Simulation summary

[mBEEF] cubic Al2Ta3C (P4132), O_C, 1 in 4: substitution energy = -1.9 eV
[TM] monoclinic Au8Pd4Ca (C2/m), O_i×, 26-atom cell, from the pure elements (remark: doubtful: it includes the strain energy of another functional's geometry): formation energy = -0.5 eV
[PET-OMAD-S (machine-learned potential)] Ca2Au3Zn6 (P31m), neutral Zn vacancy (7-fold site), 33-atom cell, from the pure elements: formation energy = 1.1 eV
[HSE06 hybrid DFT] tetragonal RuCr8(110) (I4/mmm), 18.1 Å film: density of states within about 0.2 eV of the Fermi level = 0.626 states/eV per atom
[HSE06 hybrid DFT] orthorhombic Bi2Ni4Zr3Sb2 (Fmm2), Ta_Zr (site 2 of 2), 1 in 9: computed widest gap near the Fermi level = 0.623 eV, computed gap between filled and empty levels = 0.000 eV
[r2SCAN meta-GGA] monoclinic Ga4PAsSb2 (Cm), Si_P (site 1 of 2), 1 in 4: lattice constant a = 13.73 Å, lattice constant b = 4.095 Å, lattice constant c = 14.44 Å, mean distance from the doped site to its 4 nearest neighbours = 2.399 Å, change in volume per atom = 0.357 %
[r2SCAN meta-GGA] orthorhombic AlIrRuMo5 (Pmm2), Ru_Ir×, 32-atom cell, from the pure elements: formation energy = 0.7 eV
[PET-MAD-S 1.6 (machine-learned potential)] orthorhombic Cu12Al3Ti (Fmm2): shear modulus (Hill average) = 62.11 GPa, Young's modulus (Hill average) = 162.1 GPa, highest zone-centre vibration of the computed cell = 311.1 cm⁻¹, energy of mixing from TiCu3 and AlCu3 in the Pmmn structure = 27.51 meV/atom, Poisson's ratio (Hill average) = 0.305, longitudinal speed of sound in a polycrystal = 5.400 km/s
[EAM (force field)] Zr2TiAl (Fm-3m), (110) surface, 9.5 Å film: surface energy = 1.2 J/m²
[r2SCAN meta-GGA] tetragonal Sc2Ca2Sb2P (I4/mmm), P_Sb×, 35-atom cell: mean outward shift of the defect site's first shell of neighbours = -0.071 Å, largest shift of a host atom = 0.444 Å
[TASK] monoclinic Al2Se5 (C2/m), free-standing 2D crystal, 2 layers: ionization energy = 5.6 eV
[r2SCAN+SOC] rhombohedral Bi2AuSb(11-20) (R-3m), 10.7 Å film (remark: doubtful): density of states within about 0.2 eV of the Fermi level = 0.383 states/eV per atom